DFT results

- CaSr$_{5}$S$_{6}$ (space group C2/m, no. 12): r2SCAN+SOC valence split off energy 0.10 eV, valence spin splitting 0.00 meV, valence spin splitting coefficient α 0.00 eV Å, conduction spin splitting 0.00 meV, conduction spin splitting coefficient α 0.00 eV Å
- defect chalcopyrite Al$_{2}$ZnSe$_{4}$: r2SCAN+SOC valence split off energy 0.37 eV, valence spin splitting 0.00 meV, conduction spin splitting 0.00 meV
- ordered MgSn$_{0.5}$Si$_{0.5}$As$_{2}$ (space group I$\bar{4}$, no. 82): r2SCAN+SOC valence split off energy 0.29 eV, valence spin splitting 0.00 meV, valence spin splitting coefficient α 0.06 eV Å, conduction spin splitting 0.00 meV
- argyrodite Ag$_{7}$PSe$_{6}$: r2SCAN+SOC valence split off energy 0.12 eV, valence spin splitting 6 meV, conduction spin splitting 0.00 meV
- half-Heusler RhThSb: r2SCAN+SOC valence split off energy 0.087 eV, valence spin splitting 8 meV, conduction spin splitting 0.00 meV
- Mg6Bi2AsN (space group Fm-3m): r2SCAN+SOC valence split off energy 1.38 eV, valence spin splitting 0.00 meV, valence spin splitting coefficient α 0.00 eV Å, conduction spin splitting 0.00 meV, conduction spin splitting coefficient α 0.00 eV Å
- MgLa$_{6}$Ge$_{2}$S$_{14}$ (space group P3, no. 143): r2SCAN+SOC valence split off energy 0.14 eV, valence spin splitting 0.00 meV, conduction spin splitting 2 meV
- cubic SrSnO3 (space group Pm-3m): r2SCAN+SOC valence split off energy 0.018 eV, valence spin splitting 0.00 meV, valence spin splitting coefficient α 0.00 eV Å, conduction spin splitting 0.00 meV, conduction spin splitting coefficient α 0.00 eV Å
- In7GaP8 (space group F-43m): r2SCAN+SOC valence split off energy 0.095 eV, valence spin splitting 0.00 meV, conduction spin splitting 0.00 meV
- CuLuSrSe$_{3}$ (space group Cmcm, no. 63): r2SCAN+SOC valence split off energy 0.21 eV, valence spin splitting 0.00 meV, valence spin splitting coefficient α 0.00 eV Å, conduction spin splitting 0.00 meV, conduction spin splitting coefficient α 0.00 eV Å
- ordered CuIn$_{0.5}$Al$_{0.5}$Te$_{2}$ (space group I$\bar{4}$, no. 82): r2SCAN+SOC valence split off energy 0.50 eV, valence spin splitting 0.00 meV, conduction spin splitting 0.00 meV, conduction spin splitting coefficient α 0.11 eV Å
- ZnBaOSe (space group P3m1, no. 156): r2SCAN+SOC valence split off energy 0.29 eV, valence spin splitting 0.00 meV, conduction spin splitting 0.00 meV, conduction spin splitting coefficient α 0.15 eV Å